Calculated properties

Within DD-RSH-CAM + a hydrogenic model with r²SCAN's band mass, Au substituting for Sn in α-SnO (No. 129) (remark: an unsure finite-size correction; spin-orbit coupling matters here, and is left out; less sure for a partly filled d or f shell; the host's gap may be too wide; this method missed its lab check) is found to have an ε(0/-) − E$_v$ of 0.11 eV and an E$_c$ − ε(0/-) of 0.39 eV.
A Cl atom (bonded to Zn, and to Cu of the surface; one of 2 alike) of intact adsorbed ZnCl2 on adsorbate-free Cu (111) facet (coverage 1.14 × 10¹⁴ cm⁻²) was studied in r²SCAN ΔSCF on r²SCAN+rVV10 geometries (remark: not checked against measurements; at best metastable, as a reacted form is lower), where its Cl 2p3/2 binding energy plus the adsorbate-free surface's work function minus the 2p3/2 binding energy of Cl bonded to Zn in gaseous ZnCl$_2$ equals -3.25 eV, its initial-state Cl 2p3/2 chemical shift referenced to Zn-bonded Cl in the free ZnCl$_2$ molecule, after adding the surface's pre-adsorption work function equals -0.13 eV and its final-state term of ΔBE(Cl 2p3/2) vs. Cl bonded to Zn in gas-phase ZnCl$_2$, after adding the work function Φ of the adsorbate-free surface equals -3.12 eV.
Within HISS, near-interfacial V_O in an amorphous HfO$_2$/InGa$_3$Zn$_2$O$_8$ bilayer, both layers amorphous (4.1 Å deep in the a-InGa$_3$Zn$_2$O$_8$ layer measured from interface 1, bonded to 1 Ga and 2 In) (remark: one site in one model; the glass itself may hold the carrier; a nearby site is lower; a lower structure may be missing; the same calculation in HSE06 missed its lab check) is found to have a thermodynamic charge-state transition energy (+2/0) measured from the valence band top of amorphous InGa$_3$Zn$_2$O$_8$ of 3.64 eV.
the reaction 1/2 [RhCl(PF3)2]2(g) + SiHCl3(g) + 3/2 H2(g) → RhSi(s) + 2 PF3(g) + 4 HCl(g) was studied in CCSD(T) with measured sublimation enthalpies and rev-vdW-DF2's formation energy of the solid, where its heat of reaction at 298 K (ΔH) equals 1.43 eV.
The reaction O-H* + Ru(cymene)(chd) → O-Ru(chd)(cymene·H)* (Ru(cymene)(chd) = (1,3-cyclohexadiene)(p-cymene)ruthenium) at a full inhibitor layer of bis(dimethylamino)dimethylsilane (bound by SiMe2(NMe2)2 + H* → SiC4H12N* + C2H7N; 2.1 per nm²), less one molecule per cell, on amorphous SiO$_2$ with 4.1 OH/nm² (10 Pa gas pressure, 1.45 nm² cell) was studied in transition-state theory on optB88-vdW//r²SCAN+rVV10 (remark: not checked against measurements; one patch of a glass that a learned potential made; the reference layer relaxed to a lower form; the slab has a lower form; with estimated vibrations), where its lg(k/s⁻¹) for the reaction starting from the adsorbed state, 250 °C equals -4.2.
gaseous SiHCl2 (name: dichlorosilyl radical) was studied in B2GP-PLYP-D3(BJ)//ωB97X-D3(BJ), where its adiabatic ionisation energy equals 7.76 eV and its EA_ad equals 2.25 eV.
The reaction SiMe3(NMe2) → SiMe3* + NMe2* (dissociative adsorption) on bare rutile TiO2(110) (surface supercell of 1.15 nm²) was studied in RPBE//r²SCAN+rVV10 (remark: not checked against measurements; sensitive to the slab's thickness), where its adsorption energy before reaction (negative if bound) equals 0.81 eV and its energy of the product relative to the separated reactants equals -0.12 eV.
Within r²SCAN ΔSCF on r²SCAN+rVV10 geometries, a surface Mo atom (bonded to 10 Mo, and to N of the adsorbate; level with the adsorbate-free surface's top heavy atom; one of 2 alike) beside intact adsorbed NO on adsorbate-free Mo (110) facet (coverage 0.89 × 10¹⁴ cm⁻²) is found to have an E$_B$(Mo 3d5/2) (E$_F$ = 0, calibrated to one experimental line) of 227.78 eV, an E$_B$(Mo 3d5/2) − E$_B$(substrate Mo 3d5/2) of -0.12 eV, a Mo 3d5/2 XPS shift due to initial-state effects, measured from the substrate's own peak of -0.03 eV and a Mo 3d5/2 final-state shift vs. the substrate line of -0.09 eV.
the gas-phase ligand exchange Ru(C2H5)Cp(CO)2 + BH3 → RuHCp(CO)2 + BH2CH2CH3 was studied in transition-state theory with Eckart tunneling on PBE0-D3(BJ)//ωB97X-D3(BJ) (remark: not checked against measurements; part of the path wasn't followed, so the barrier may be higher), where its base-10 logarithm of the limiting high-pressure rate constant k$_∞$ in cm³ molecule⁻¹ s⁻¹ at 100 °C equals -23.5, its base-10 logarithm of the limiting high-pressure rate constant k$_∞$ in cm³ molecule⁻¹ s⁻¹ at 200 °C equals -21.4, its base-10 logarithm of the limiting high-pressure rate constant k$_∞$ in cm³ molecule⁻¹ s⁻¹ at 300 °C equals -20.0 and its base-10 logarithm of the limiting high-pressure rate constant k$_∞$ in cm³ molecule⁻¹ s⁻¹ at 400 °C equals -19.0.
Within HSE06-D3(BJ)//r²SCAN+rVV10, the reaction Zr* + 4 F* + 3 Ga(NMe2)3(g) → Zr vacancy + ZrF(NMe2)3(g) + 3 GaF(NMe2)2(g) at a top Zr atom (originally bonded to already come out onto the surface, 6.4 Å from its site, and has 6 F) on fluorinated monoclinic ZrO2(-111), with 18.0 F per nm² (in a rebuilt form of the surface, 1.33 nm² cell) (remark: r2SCAN+rVV10 missed its lab check on which materials etch; the surface has many rebuilt forms, and lower ones may exist; the surface is metastable, as it has a lower form) is found to have an overall reaction energy per atom removed of 3.76 eV.
t-Hf$_{0.5}$Zr$_{0.5}$O$_2$:Lu (P42/nmc) with 18.8% Lu on the cation sublattice and 4.69% charge-compensating V_O on the O sublattice (unstressed, disorder represented by a single Hf$_{13}$Zr$_{13}$Lu$_6$O$_{61}$ quasirandom cell) was studied in DFT (LDA) (remark: not checked against measurements; nearer to cubic than to tetragonal), where its orientationally averaged ε$_∞$ equals 5.18.
Within DFT (LDA), tetragonal (P42/nmc) Hf0.5Zr0.5O2 with V on 12.5% of the cation sites and N on 6.25% of the anion sites (stress-free, one quasi-random Hf14Zr14V4O60N4 cell) (remark: the same calculation in r2SCAN+rVV10 missed its lab check; the tetragonal cell is distorted, and is tetragonal only on average) is found to have a one third of the trace of the static dielectric tensor at fixed strain of 38.9, a lowest principal static κ at fixed strain of 21.7, an intermediate principal static dielectric constant at constant strain of 39.2 and a highest principal static relative permittivity at constant strain of 56.0.